With LDA, we obtain for a 2D slab of tetragonal AsHf2SiTe2 (P-4m2) (2 ML) a density of electronic states g(E) within roughly 0.2 eV on either side of the Fermi level of 0.231 states/eV per atom.
With PBEsol, we obtain for cubic Fe2Pt (Fd-3m) a density of electronic states g(E) within roughly 0.4 eV on either side of the Fermi level of 0.870 states/eV per atom, a spin polarization ratio near the Fermi energy of -3.65 % and a maximum local spin moment of 2.270 μ_B.